First-principles data

* TiPtO4 (titanium platinum oxide) (space group I41md): BEEF-vdW electron effective mass m* 0.99 m0
* Ca2PbSnO6 (calcium lead tin oxide) (space group P21/c): DFT (r2SCAN) electron effective mass m* 0.47 m0
* Na5HF4 (space group C2/m): DFT-PBEsol electron effective mass m* 0.70 m0
* Ca3STe2 (space group P63/mmc): DFT-PBEsol electron effective mass m* 0.44 m0
* Cs2KRhCl6 (cesium potassium rhodium chloride) (space group Fm-3m): HISS+SOC electron effective mass m* 0.90 m0
* BaAl2S2Se2 (space group Cccm): mBJ electron effective mass m* 0.64 m0
* Sn3Se2S4 (space group P-1), isolated sheet, 1-layer: DFT (LDA) (remark: doubtful) electron effective mass m* 0.33 m0
* In4GaP5 (indium gallium phosphide) (space group I-4): DFT (r2SCAN) electron effective mass m* 0.08 m0
* Ir2BiSbSe2 (space group P21): BLYP electron effective mass m* 0.27 m0
* Ga2TeS (space group P-3m1), sheet, 1 layer: rev-vdW-DF2 electron effective mass m* 0.19 m0
* CaH2PbO2Br2 (space group Cm): DFT (LDA) electron effective mass m* 0.52 m0
* Hg4N2ICl (space group P63/mmc): DFT (LDA) electron effective mass m* 0.25 m0
* Cd5OS4 (space group I-4m2): DFT-PBEsol electron effective mass m* 0.09 m0
* Zn3Cd2S4Se (space group P1): DFT (r2SCAN) electron effective mass m* 0.16 m0
* ZrPtSe4 (space group C2/m): rev-vdW-DF2 (remark: doubtful) electron effective mass m* 0.51 m0
* ScGa2CrO6 (space group R3): mBJ (remark: doubtful) electron effective mass m* 3.16 m0
* lithium hexafluorosilicate (space group P321): DFT (r2SCAN) electron effective mass m* 0.66 m0
* Sr2BiSbV2O10 (space group P1): DFT-PBEsol electron effective mass m* 2.29 m0
* GaAl2As3 (gallium aluminum arsenide) (space group Pmn21): DFT-PBEsol (remark: doubtful) electron effective mass m* 0.13 m0
* Sr2SnTe3 (strontium tin telluride) (space group C2/c): DFT-PBEsol electron effective mass m* 0.19 m0
* NbCoTe2 (niobium cobalt telluride) (space group P3m1): rVV10 electron effective mass m* 0.82 m0
* Cd5ZnS4Se2 (space group Pmm2): DFT-PBEsol electron effective mass m* 0.09 m0
* ZnCd3Hg2S4Se2 (space group P1): mTASK electron effective mass m* 0.15 m0
* Na3LiN12 (sodium lithium nitride) (space group C2/m): hybrid DFT (HSE06) electron effective mass m* 1.02 m0
* AlGaGe2S6 (space group P312): r²SCAN+D3(BJ) electron effective mass m* 0.23 m0
* strontium orthosilicate (space group Fddd): AM05 electron effective mass m* 0.42 m0
* Ta2NbVO10 (tantalum niobium vanadium oxide) (space group Pm): DFT-PBEsol electron effective mass m* 1.06 m0
* molybdenum ditelluride (space group P-6m2), isolated sheet, 2 ML: r²SCAN+rVV10 electron effective mass m* 0.58 m0
* MgSn3O4 (magnesium tin oxide) (space group I4mm), isolated sheet, 1-layer: DFT (LDA) (remark: doubtful: differences from other cells or methods may come from unequal k-meshes, smearings or other settings) electron effective mass m* 0.41 m0
* YLuSc2Ta4O16 (space group C2): DFT (r2SCAN) electron effective mass m* 1.50 m0
* Ga2AlB2P5 (space group Cm): r²SCAN+D4 electron effective mass m* 0.35 m0
* Ga2Al2B2As5P (space group C2): DFT (r2SCAN) (remark: doubtful) electron effective mass m* 0.34 m0